Simulation summary

We ran HSE on the Oᵢ-Ge_La associate in hexagonal La₂O₃ (space group #164) (charge +2, spin 1/2, about C1 symmetry, nucleus: La with 7 O at 2.34 to 2.81 Å, 4.78 Å from the atom with the most spin) (remark: the isotropic part lacks core polarization) and found that its principal ¹³⁹La hyperfine coupling of smallest magnitude is 5.49 MHz, its intermediate-magnitude principal value of the ¹³⁹La hyperfine tensor is 5.59 MHz and its ¹³⁹La A-tensor principal component (largest in magnitude) is 9.68 MHz.